Simulation summary

Q: What does HSE06+D3 give for C₂ClNO (space group P1̄, #2)?
A: The computed minimum direct band gap is 5.211 eV.

Task: estimate the WC result for SrPbGe₂O₆ (space group Fm3̄m, #225).
Answer: ΔHf -1.9 eV/atom

Task: estimate the PET-OMAD-S (machine-learned potential) result for MgHg₃Se₄ (space group Pc, #7) (-1% [001] uniaxial strain).
Answer: mean atomic volume 28 A^3/atom

Q: What does PET-OMat-S (machine-learned potential) give for Ta₇Ge (space group Pm3̄, #200) (in the unit cell of V₇Ge)?
A: The isotropic shear modulus μ (Hill approximation) is 171.1 GPa, the VRH Young's modulus is 465.8 GPa, the C11 is 861.1 GPa, the C12 is 410.1 GPa, the C44 is 142.0 GPa and the Poisson's ratio (Hill) is 0.361.

Q: What does MS1 give for CeNiMg₃Al (space group Cmcm, #63) (remark: doubtful: it includes the strain energy of another functional's geometry)?
A: The ΔHf is -0.1 eV/atom.

Task: estimate the DFT (LDA) result for InS (space group P63/mmc).
Answer: mh* (harmonic average over directions) 0.192 m_e

Q: What does PET-OMat-S (machine-learned potential) give for K₂PdHg₂Cl₈ (space group C2/m, #12) (remark: doubtful: it includes the strain energy of another functional's geometry)?
A: The ΔHf is -1.2 eV/atom.

Q: What does HISS give for Y₂InC (space group P6₃/mmc, #194)?
A: The computed band gap is 0.0 eV.

Task: estimate the DFT-r2SCAN result for Ru₄Rh₃ (space group I4/mmm, #139).
Answer: mean atomic volume 14 A^3/atom

Task: estimate the DFT-PBEsol result for MgPd₅Hg₂ (space group I4/mmm, #139) (remark: without LO-TO splitting).
Answer: highest phonon wavenumber at q = 0 (without LO–TO splitting) 270 cm^-1

Q: What does DFT-PBEsol give for ZrRuCuAl (space group F4̄3m, #216)?
A: The D_calc is 7.786 g/cm3, the average nearest-neighbour interatomic distance is 2.696 Å, the a is 6.226 Å and the mean Cu-site bond distance (CN = 8) is 2.696 Å.

Q: What does DFT-PBEsol give for KScSiSe₂S₂ (space group P2₁, #4)?
A: The mean atomic volume is 24 A^3/atom.

Q: What does PET-OMat-S (machine-learned potential) give for CoNiB₂ (space group Amm2, #38) (remark: without LO-TO splitting)?
A: The highest phonon wavenumber at q = 0 (without LO–TO splitting) is 724 cm^-1.

Task: estimate the DFT-HSE06 result for CaMg₆Pr (space group P6̄m2, #187).
Answer: computed band gap 0.0 eV

Q: What does vdW-DF2 give for C10H16N2O2 (space group P-1) (at 1 GPa) (remark: doubtful)?
A: The CBM effective mass is 2.39 m_e.

Q: What does vdW-DF2 give for FePt₂Pd₆ (space group C2/m, #12)?
A: The net magnetic moment μ is 0.5 μ_B/atom.

Q: What does DFT-r2SCAN give for HgZnSSe (space group R3m, #160)?
A: The mean atomic volume is 24 A^3/atom.

Task: estimate the HSE06+D3 result for Ne (space group Im-3m).
Answer: computed minimum direct band gap 14.69 eV
In experiments on Ne (solid, Fm-3m), the band gap is 21.58 eV.

Q: What does SOGGA give for CoPt₄ (space group R3̄m, #166) (parallel magnetic moments)?
A: The largest local magnetic moment (spin contribution) is 1.949 μ_B.

Q: What does AM05 give for Mg₂LaTaO₆ (space group R3̄, #148) (P = 2.5 GPa)?
A: The computed band gap is 4.3 eV.

Q: What does DFT-PBEsol give for Ti₃VN₄ (space group Cmmm, #65) (-0.75% (001) biaxial strain)?
A: The mean atomic volume is 9 A^3/atom.

Task: estimate the MS-B86bl result for Hg₂PoTe (space group P4/mmm, #123) (+3% [110] uniaxial strain).
Answer: mean atomic volume 29 A^3/atom

Q: What does MACE-MPA-0 (machine-learned potential) give for Cd₄S₂SeTe (space group P3m1, #156)?
A: The ΔHf is -0.6 eV/atom.

Task: estimate the DFT-PBEsol result for K3GaH2F4 (space group C2/m).
Answer: ΔHf -2.0 eV/atom

Task: estimate the DFT-r2SCAN result for Cu2Cr3SbS8 (space group R-3m).
Answer: net magnetic moment μ 0.6 μ_B/atom

Task: estimate the sX-LDA result for Na₂TaBiSe₆ (space group R3̄, #148).
Answer: computed band gap 0.0 eV

Q: What does OFR2 give for Sn₂BiScSe₂S₃ (space group Cm, #8)?
A: The mh* (harmonic average over directions) is 0.365 m_e.

Q: What does MVS give for Pb3CdTe4 (space group P-43m)?
A: The CBM effective mass is 0.29 m_e.

Q: What does DFT-r2SCAN give for Hf₄AuGeC₂ (space group P6̄m2, #187) ((0001) plane strained biaxially by +3%, remaining dimensions unchanged)?
A: The electronic density of states near the Fermi level (within about 0.2 eV) is 0.445 states/eV per atom, the E(ε) − E(0) is 33.23 meV/atom and the avg. in-plane stress (+ = tension) is 10.30 GPa.

Q: What does PBEsol+SOC give for Sc4PtCo2Ga (space group R-3m)?
A: The computed band gap is 0.0 eV.

Task: estimate the DFT-HSE06 result for a 2D slab of YI₃ (in the unit cell of NpI₃).
Answer: electron affinity 3.5 eV

Q: What does DFT-PBEsol give for RaAs₂O₆ (space group P3̄1m, #162) (+2.4% [11̄00] uniaxial strain)?
A: The CBM effective mass is 0.40 m_e.